Computed values

HSE gives La2PtAs2 [P63/mmc] a computed band gap with SOC of 0.00 eV.

r²SCAN gives La2MgO2Se2 [P-4m2] an electron effective mass m* of 0.72 mₑ.